Simulation summary

compound; space group; case; theory; remark; result
amorphous In-Ga-Zn oxide (In:Ga:Zn = 3:1:2); -; "O atom (bonded to 3 In and 1 Zn; 3.70 Å from the defect) at an O vacancy (charge +2; the missing O was bonded to 2 In, 1 Ga and 1 Zn; nearest metals In at 2.0 Å, Ga at 2.1 Å, In at 2.6 Å, Zn at 2.8 Å and Zn at 3.2 Å)"; LAK on r2SCAN geometries; "such values missed their lab check; a learned potential made the glass; includes a lasting rearrangement of the glass"; ¹⁷O quadrupole coupling C_Q (eQV_zz/h) 1.56 MHz
an N vacancy near the interface of Al2SiO5 on GaN(0001); -; 6.1 Å into the GaN from interface 2, the N face, (000-1), of GaN against Al2SiO5, at a site bonded to 4 Ga; TASK; "one site in one model; the same calculation in HSE06 missed its lab check"; ε(+1/-1) − E_VBM, GaN 2.84 eV
sapphire (aluminium oxide); -; W on the Al site, net spin 3 μB at charge 0 and 2 μB at charge -1; HISS; "a lower electronic state was found; a lower state was found; such values missed their lab check"; "relaxation energy in charge state 0, from the equilibrium geometry of charge state -1 1.42 eV; S_HR in charge state 0, from the geometry of charge state -1 25; effective phonon energy at charge 0, 0/-1 configuration coordinate 48 meV; relaxation energy in charge state -1, from the equilibrium geometry of charge state 0 1.23 eV; S_HR in charge state -1, from the geometry of charge state 0 22; effective phonon energy at charge -1, 0/-1 configuration coordinate 45 meV"
A-lanthanum(III) oxide; -; interstitial H adjacent to Sr on the La site, charge -1, spin 1/2, about Cs symmetry, nucleus: H with 6 O at 2.46 to 2.53 Å, 5 La at 2.70 to 2.79 Å and 1 Sr at 2.71 Å, part of the defect and with the most spin; HSE06; this charge is never the stable one; "A_iso(¹H) 1157 MHz; ¹H anisotropic hyperfine constant b (A∥ = a + 2b) 2.37 MHz; atomic spin population (Voronoi partitioning) 0.658 electrons; s-orbital spin population in the atom's PAW sphere 0.310 electrons"
reaction Mo((CH3)3CN)2(N(CH3)2)2(g) + 8/3 SiH3Cl(g) → MoSi2(s) + 2/3 SiCl4(g) + 2 CH3C(CH2)CH3(g) + 2 CH3NCH2(g) + 6 H2(g) + N2(g); -; -; r2SCAN+rVV10//rev-vdW-DF2; this method missed its lab check, putting depositions too far uphill; "electronic contribution to the reaction energy 2.42 eV; Gibbs free energy of reaction at 200 °C and 1 bar partial pressure of each gas -3.41 eV; Gibbs free energy of reaction at 300 °C and 1 bar partial pressure of each gas -4.44 eV; Gibbs free energy of reaction at 400 °C and 1 bar partial pressure of each gas -5.49 eV"
non-crystalline In-Zn oxide of metal composition In:Zn = 1:5; -; O atom (neighbours Zn at 1.96 Å (which has 4 O), Zn at 2.08 Å (4 O), Zn at 2.08 Å (4 O), In at 2.09 Å (5 O)), defect-free, quenched sample 6, rearranged to a lower form, 1 eV broadening, energy scale calibrated to ZnO's measured peak; r2SCAN with a full core hole; "not checked against measurements; a learned potential made the glass"; "peak absorption cross section at the oxygen K edge (1st peak out of 3) 0.78 Mb; O K-edge absorption cross section at the 2nd of 3 peaks 0.69 Mb; absolute height of the 3rd of 3 oxygen K-edge absorption peaks 1.02 Mb"
diamond(100)-(2×1) with H on both atoms of every dimer, one each; -; etch step (*C)2(*CH)CH + H(g) → (*C)2CH2 + *CH• (H• breaking the C-C dimer bond), 1.01 nm² cell; r2SCAN+rVV10; "this method missed its lab check on barriers; semilocal DFT tends to lower or remove radicals' barriers"; "activation energy from the adsorbed state 1.45 eV; E_TS relative to the separated reactants 1.36 eV; reverse activation energy 2.21 eV; E_a,overall (largest rise from any state to a later one) 1.45 eV"
reaction AlH3(N(CH3)3)* → AlH2(N(CH3)3)* + H* on Al-terminated Al3Ta(110) precovered with 5.7 I per nm²; -; 1.4 nm² cell; RPBE//rev-vdW-DF2; "the layer rearranges into a higher form than its reference, and a lower one may exist; an adsorbed state may be short-lived"; E_a from the adsorbed reactant 0.38 eV
Ru(0001) with a quarter monolayer of atomic oxygen adsorbed at hcp hollows in a (2×2) arrangement; -; W atom (bonded to 5 Cl, and to O of the surface) of intact adsorbed WCl5, coverage 0.99 per nm²; r2SCAN ΔSCF on r2SCAN+rVV10 geometries; "its lab check passed, but had no case like this; its calibration, in a metal, may not carry over; about the mean of a spin-split line; less sure for a transition metal in a compound"; W 4f7/2 core-level binding energy (CLBE, Fermi-level reference, aligned to one measured peak) 32.23 eV
α-cristobalite SiO2(101) with 4.9 single silanols per nm²; -; "band of the twist of CH2 bonded to C and N (mixed with the twist of CH2 bonded to two C; the lower in wavenumber of 2 such; one mode per cell) at the reacting site after the step O-H* + SiMe3(NC4H8) → O-SiMe2(NC4H8)* + CH4, 1.6 nm² cell"; rev-vdW-DF2; "such values missed their lab check in r2SCAN+rVV10; the product may have lower forms"; harmonic wavenumber 1191 cm⁻¹
HfZrO4 (HZO); Pc, monoclinic; interstitial H adjacent to La on the Hf site, polar orthorhombic phase, Hf and Zr in alternate (001) planes, charge +1, spin 1/2, about C1 symmetry, nucleus: Hf with 7 O at 2.03 to 2.25 Å, 2.09 Å from the atom with the most spin; PBEsol on HSE06 geometries; a lower, rearranged state exists; atomic spin population (Voronoi partitioning) -0.008 electrons
thermally activated ALD of Ir on iridium (111) with an Ir(hexafluoroacetylacetonato)(CO)2 half-cycle followed by the O3 half-cycle; -; doses: 10 Pa for 2 s then 100 Pa for 10 s, with 5 s purges, hfac: hexafluoroacetylacetonate; a mean-field microkinetic model on r2SCAN+rVV10//rev-vdW-DF2 (worse than guessing on published processes); "this model missed its lab check; the model has no sink for the precursor's carbon, so any that stays limits growth; saturation is unsure, as dense layers rebuild the surface; self-limited growth, with solid IrO2 favoured"; net Ir loading per cycle at T = 300 °C 0.29 atoms/nm²
dissociation of adsorbed SiH3Cl into adsorbed SiH2Cl and H on the Si-terminated C54-TiSi2(111) surface precovered with 4.4 CH3CH(CH3)O/nm²; -; 1.36 nm² cell; rev-vdW-DF2; "this method missed its lab check on clean surfaces' barriers; the surface itself rearranges; the layer rearranges into a lower form than its reference; an adsorbed state may be short-lived; the layer has a lower arrangement that the search missed; counts from the reactant's rearranged layer; the top may be too high, as its layer is in a higher form than the reactant's; the search may have missed a lower arrangement of the layer"; E_a from the adsorbed reactant 0.49 eV
Si occupying one C site near the interface between (11-20)-oriented 4H-SiC and its SiO2 overlayer; -; 0.5 Å into the 4H-SiC from interface 1, at a site bonded to 4 Si; HISS; "one site in one model; the same calculation in HSE06 missed its lab check"; trap energy E_T − E_V for the +2/0 transition, with E_V of 4H-SiC 1.07 eV
amorphous In-Ga oxide (In:Ga = 1:5); -; "H atom (of a hydroxyl; nearest O at 0.996 and 1.62 Å; its O has Ga at 1.92 Å (which has 4 O), In at 2.24 Å (5 O)) at interstitial H (charge -1; as a hydroxyl; nearest metals Ga at 2.6 Å, In at 2.7 Å, Ga at 2.8 Å, Ga at 2.9 Å and Ga at 3.2 Å)"; r²SCAN; "such values missed their lab check, which had only other elements; a learned potential made the glass; metals trap two of the electrons, and in HSE06 such forms are almost never as stable as charge +1; includes a lasting rearrangement of the glass"; "²H NMR quadrupolar coupling parameter C_Q 0.200 MHz; quadrupolar asymmetry parameter η_Q 0.10"
MgO; Fm-3m; Ti on Mg's site next to a vacancy of Mg, in its lowest form at each charge; DD-r2SCAN; not checked against measurements; "transition level ε(1-/0) measured from the VBM 4.76 eV; pressure dependence of the (0/-1) level above E_V, d(E_T − E_V)/dP 15 meV/GPa; pressure coefficient of the depth of the (0/-1) charge transition level below the conduction band edge 49 meV/GPa"